[harmonic transition-state theory on optB88-vdW//rev-vdW-DF2] H-transfer step NH3(ad) + hfac(ad) → NH2(ad) + hfacH(ad) on the (111) facet of Rh, Hhfac: hexafluoroacetylacetone (enol), hfac: hexafluoroacetylacetonate (remark: the same calculation in rev-vdW-DF2 missed its lab check on barriers): log10 of the reverse rate coefficient in s⁻¹ per surface site at 300 °C, for unit coverages of the reacting species = 8.8
[r²SCAN] low-density amorphous InGaZnO4 (5.24 g/cm³), In atom (with a share of the trapped electrons; neighbours O at 2.06, 2.14 and 2.17 Å; nearest metal In at 2.84 Å; 1.57 Å from the defect) at an O vacancy holding one H (charge -1; as H on metal; the missing O was bonded to 2 In and 1 Zn; nearest metals In at 1.6 Å, In at 1.8 Å, Zn at 2.2 Å, Zn at 2.6 Å and In at 3.4 Å) (remark: not checked against measurements; a learned potential made the glass; metals trap two of the electrons, and in HSE06 such forms are almost never as stable as charge +1; without the cell's charged background, about 0.2 eV higher per unit of positive charge; with the core hole its sign may differ): initial-state contribution to the In 1s binding energy shift from the average over In atoms in the defect-free film = 0.14 eV, initial-state In 1s core-level binding energy shift relative to the same atom in the defect-free structure = 0.38 eV
[PBE0-D3(BJ)] gas-phase reaction POCl3 + H2O → POCl2(OH) + HCl (remark: not checked against measurements): reaction enthalpy change, ΔH_rxn (298 K) = -37.3 kJ/mol, reaction entropy at 298 K and 1 bar = 7 J/(mol K)
[r2SCAN ΔSCF on r2SCAN+rVV10 geometries] bare Ir(111) surface, C atom (bonded to 2 H and C, and to Ir of the surface; one of 2 alike) of intact adsorbed C2H4, surface coverage 0.98 nm⁻² (remark: not checked against measurements): work-function-corrected C 1s BE shift (adsorbate-free surface Φ added) relative to C bonded to 2 H and C in gas-phase C2H4 = -2.32 eV, ΔBE_initial(C 1s) vs C bonded to 2 H and C in gas-phase C2H4 (adsorbate-free surface WF added) = 1.18 eV, final-state contribution to the C 1s core-level shift relative to C bonded to 2 H and C in gas-phase C2H4 after adding the work function of the adsorbate-free surface = -3.50 eV
[r2SCAN + Landauer transport] Σ9 (110)/(-7-78)[1-10] asymmetric tilt grain boundary in bcc W (remark: this method missed its lab check; may not be converged): RA product = 1.74 fΩ m², mean electron reflectivity seen from the (110) grain = 57.8 %, mean electron reflectivity seen from the (-7-78) grain = 60.0 %, G/A (Landauer) = 0.3384 ×10¹⁵ S/m²
[r2SCAN+rVV10 on r2SCAN geometries] one K atom inserted into an a-C:H network containing 36% hydrogen, E_F at midgap (remark: not checked against measurements; the glass is a bond-switching model): stable charge state q = 1 e
[RPBE on r2SCAN geometries] random fcc Cu0.917Pt0.083 alloy with an intrinsic stacking fault on (111), in the absence of segregation (remark: the same calculation in r2SCAN missed its lab check): stacking-fault energy γ_SF = 52.6 mJ/m²
[PBEsol + harmonic transition-state theory on rescaled r2SCAN geometries and vibrations] additional O atom in a-Ti35Al15N50, mean of per-cell values, not corrected for tunneling (remark: not checked against measurements; the glass itself settled at a saddle, which makes this unsure; a most stable site has a host atom moved to another place, and a lower one may have been missed; leaves out a cell with no converged saddle; for H in metallic glasses such barriers are mostly above the measured ones; a learned potential made the glass; may be off by several orders of magnitude): lg(D/(m²·s⁻¹)) at 25 °C = -62.2, lg(D/(m²·s⁻¹)) at 100 °C = -51.0, lg(D/(m²·s⁻¹)) at 400 °C = -31.2
[RPBE//rev-vdW-DF2] elementary step AlH(CH3)Br* + * → AlH(CH3)* + Br* on Al3Ti(110) with Al termination: activation energy from the adsorbed reactant = 0.11 eV, E_TS relative to the gas-phase reactant = -1.06 eV
[r2SCAN+rVV10] hydroxylated (101) face of α-cristobalite SiO2 with 4.9 OH nm⁻² present as single silanols, band of the symmetric C-H stretch of CH3 bonded to O (3 modes per cell) at the reacting site after the step O-H* + Hf(OMe)4 → O-Hf(OMe)3* + MeOH, cell covering 1.6 square nanometres (remark: not checked against measurements; the product may have lower forms): integrated IR absorption intensity per cell, polarised along the surface normal = 98 km/mol
[scalar-relativistic r2SCAN] isolated Mg⁰–Y⁰ atom pair, in the lowest electronic state located: energy spacing of the two most stable electronic configurations identified at an interatomic distance of 0.2 Å = 0.79 eV, energy spacing of the two most stable electronic configurations identified at an interatomic distance of 0.45 Å = 0.84 eV, energy spacing of the two most stable electronic configurations identified at an interatomic distance of 0.5 Å = 0.55 eV, energy spacing of the two most stable electronic configurations identified at an interatomic distance of 0.6 Å = 0.69 eV, energy spacing of the two most stable electronic configurations identified at an interatomic distance of 0.7 Å = 0.65 eV, energy spacing of the two most stable electronic configurations identified at an interatomic distance of 0.8 Å = 0.69 eV
[r²SCAN] a-In-Zn-O (cation ratio In:Zn = 1:5), Zn atom (bonded to 4 O at 1.91 to 2.03 Å), defect-free, melt-quenched sample 1 (remark: such values missed their lab check; a learned potential made the glass): ⁶⁷Zn NMR quadrupolar coupling parameter C_Q = 22.5 MHz, EFG tensor asymmetry = 0.67
[r2SCAN + a Boltzmann size-effect model] tetragonal calcium rhodium germanide CaRh2Ge2 (I4/mmm, No. 139), (110) single crystal, transport along [1-10], fully diffuse surface scattering (p = 0) (remark: not checked against measurements; its bulk resistivity comes from a calculation that missed its lab check): electrical resistivity at T = 295 K for a square cross-section interconnect line with 5 nm width = 63.5 μΩ-cm, electrical resistivity at T = 295 K for a square cross-section interconnect line with 10 nm width = 40.0 μΩ-cm, electrical resistivity at T = 295 K for a square cross-section interconnect line with 20 nm width = 28.0 μΩ-cm
[r²SCAN] cubic RuAl intermetallic (Pm-3m, No. 221), Ti_Al at the (110) APB, R = 1/2[1-11], after in-plane sliding away from the ideal structure (remark: not checked against measurements): ΔE_seg (site adjacent to the fault plane, nearest position, negative = segregation favored) = -0.043 eV
[DD-PBE0 on r2SCAN geometries] Sn interstitial in a-Si3N4, averaged over the lowest-energy site in each cell (remark: not checked against measurements; a learned potential made the glass; the guest binds to a flaw of the glass in some cells; a charge between them is left out, as it didn't stay on the guest): (2+/0) level relative to the valence band maximum = 2.37 eV
[CCSD(T)//ωB97X-D3(BJ)] gas-phase dissociative ionization e⁻ + FeCpH → FeH⁺ + Cp + 2 e⁻ (remark: not checked against measurements): thermochemical onset at 0 K = 11.47 eV
[r2SCAN+rVV10] a free-standing (100) film of 8 cation layers cut from tetragonal (P42/nmc) Hf0.5Zr0.5O2, indexed on a 3.6 × 3.6 × 5.2 Å cell, Hf and Zr in alternate planes, with 2 H2O taken up on each face per 37 Å² cell (remark: this method missed its lab check; rough, as the bare film leaves this phase): [E(slab + n H2O) − E(bare slab) − n E(H2O)]/n = -1.546 eV
[rev-vdW-DF2] Si2H6 adsorbed on the Mo(110) surface precovered with 5.3 × 10^14 Br atoms/cm², 1.12 nm² of surface per periodic cell (remark: an adsorbed state may be short-lived; only a state on top of the layer, and a chemisorbed one may have been missed; it may split as it lands): longest intra-adsorbate Si-H bond length = 1.50 Å, Si–Si bond distance in the adsorbate = 2.35 Å
[PBEsol on rescaled r2SCAN geometries] cubic titanium nitride TiN (Fm-3m, No. 225), isolated 0.64 nm thick (100) slab, slab of 3 atomic layers, ordered O adlayer (5.6 atoms/nm²) on the top surface (remark: not checked against measurements; partly reconstructed from the ideal cut): energy of adsorption per oxygen atom from 1/2 O2, negative when bound, neglecting zero-point vibrations = -2.35 eV
[CCSD(T)//ωB97X-D3(BJ)] reaction RhBr(CO)(g) + e⁻ → RhBr(g) + CO⁺(g) + 2e⁻ (remark: not checked against measurements): thermochemical onset at 0 K = 15.87 eV
[r2SCAN+rVV10] non-polar orthorhombic (Pbcn) HfO2 with In on 6.25% of the cation sites and Ta on 6.25% of the cation sites, stress-free, one quasi-random Hf28In2Ta2O64 cell: ECN of O = 2.9, mean bond length around O = 2.075 Å
[r2SCAN+rVV10] wurtzite GaN co-doped with Zn (4.17% of cation sites) and Ti (4.17% of cation sites), zero external stress, random alloy modelled by one Ga44Zn2Ti2N48 SQS: mean Born effective charge of N, ⊥ c = -2.65 e, mean Born dynamical charge of N along [0001] or [001] (c axis) = -2.81 e
[HSE06-D3(BJ)//r2SCAN+rVV10] amorphous Al2O3 surface with an OH density of 7.2 nm⁻², reaction [C2H3O2]* + Ru(EtCp)2 → EtCp* + [C2H3O2]Ru(EtCp)* (Ru(EtCp)2 = bis(ethylcyclopentadienyl)ruthenium) at a full inhibitor layer of acetic acid (bound by AcOH + OH* → C2H3O2* + H2O; 5.4 per nm²), less one molecule per cell,, cell footprint 1.11 nm² (remark: not checked against measurements; from a constrained structure, not a true saddle; one patch of a glass that a learned potential made; the reference layer relaxed to a lower form; the slab has a lower form): energy of the transition state with respect to the separated reactants = 3.60 eV, energy barrier with respect to the adsorbed state = 4.54 eV
[RPBE//rev-vdW-DF2] reaction MoH2(Cp)* → MoH(Cp)* + H* on Mo/N-terminated β-Mo2N(001): activation energy from the adsorbed reactant = 0.46 eV
[r2SCAN+rVV10] ZrO2(-111) (monoclinic, hydroxylated, bridging OH at 4.5 nm⁻²), surface Zr atom (bonded to 6 O, and to O of the adsorbate; 1.3 Å below the adsorbate-free surface's top heavy atom) beside the adsorbed product of the step O-Zr(NMe2)3* + H2O → O-Zr(NMe2)2(OH)* + HNMe2 (earlier: Zr(NMe2)4 binds at O-H and loses NMe2 as HNMe2), surface coverage 0.75 nm⁻² (remark: the product may have lower forms): length of the shortest zirconium–oxygen bond = 2.06 Å, longest Zr–O bond length = 2.24 Å, interatomic distance of the Zr-O bond (substrate to adsorbate) = 2.22 Å
[HSE06 on r2SCAN geometries] amorphous multicomponent oxide with In, Ga and Zn cations in a mole ratio of 5:1:6, O atom (bonded to 2 In, 1 Ga and 1 Zn; 3.05 Å from the defect) at an O vacancy holding one H (charge +1; as H on metal; the missing O was bonded to 1 In and 3 Zn; nearest metals Zn at 1.8 Å, In at 2.1 Å, Zn at 2.4 Å, Zn at 2.4 Å and In at 3.6 Å) (remark: such values missed their lab check; a learned potential made the glass): C_Q(¹⁷O) = 1.87 MHz
[ωB97X-D3(BJ)] gaseous RhO2, name: rhodium dioxide: ZPE = 0.120 eV
[r2SCAN+rVV10] pristine Cu(111), reaction Ru(EtCp)2 → C14H17Ru* + H* (by C-H scission; Ru(EtCp)2 = bis(ethylcyclopentadienyl)ruthenium), cell footprint 0.88 nm² (remark: this method missed its lab check on barriers; crowded by its periodic images): energy barrier with respect to the adsorbed state = 1.07 eV, energy of the transition state with respect to the separated reactants = -0.04 eV
[r2SCAN+rVV10] Si (001) (2×1 phase, Cl-capped elsewhere), band of the Si-Se stretch of SeH bonded to Si (mixed with the motion of the slab's own bonds; one mode per cell) at the reacting site after the step H2Se(g) → SeH* + H* (at the two atoms of one dimer (bare Si and bare Si)), cell covering 2.4 square nanometres (remark: not checked against measurements; this method's intensities are noisy on Si and Ge, and weak ones by twofold or more; the product may have lower forms): integrated IR absorption intensity per cell, polarised along the surface normal = 5.2 km/mol
[r2SCAN with HSE06 band edges] trigonal LiNbO3, P atom occupying a Nb lattice site, dopant-favourable growth limit, (Δμ_P, Δμ_Nb) = (-6.56, -7.45) eV with respect to the elements (remark: not checked against measurements): E_form at the VBM (q = +4) = -3.92 eV, E_form at the VBM (q = +3) = -2.00 eV, E_form at the VBM (q = +2) = -0.69 eV, E_form at the VBM (q = +1) = 1.33 eV, E_form at the VBM (q = 0) = 2.82 eV, E_form (E_F at midgap) = 2.82 eV
[r2SCAN+rVV10] wurtzite Al0.67Sc0.33N co-doped with Mg (8.33% of cation sites) and Si (8.33% of cation sites), zero external stress, random alloy modelled by one Al24Sc16Si4Mg4N48 SQS: ECN of Mg = 4.0, mean bond length around Mg = 2.062 Å, ECN of N = 3.6, mean bond length around N = 1.934 Å
[LC-ωPBE-D3(BJ)/SMD//B3LYP-D4] aqueous-phase hydrolysis of the V-O linkage by H3O⁺ in the VO(OH)2-OVO(OH)2 cluster representing V2O5, 3 extra explicit H2O, [etchant] = 1 M, hydrolysis pathway (remark: this method missed its lab check; the change with temperature is unreliable; probably too high, as the hydronium must stay beside the bond; the metal has fewer neighbors than in many solids, so may react far more easily than its film; the metal may hold too few waters; ωB97M-V's barriers on metals are below measured ones; forms with a further bridge, which can be much lower, were left out): log10 of the Eyring rate constant per bond (s⁻¹) at 80 °C and 1 M etchant = 1.0, log10 of the Eyring rate constant per bond (s⁻¹) at 160 °C and 1 M etchant = 1.1